| Compound | Symmetry | Theory | Result |
|---|---|---|---|
| CdInO₂Cl | #164 | rev-vdW-DF2 | exfoliation energy 13.5 meV/Å²; monolayer electron affinity 7.67 eV |
| Lu₂Bi₂Hf₃S₁₂ | #12 | r2SCAN+rVV10 | exfoliation energy 18.4 meV/Å² |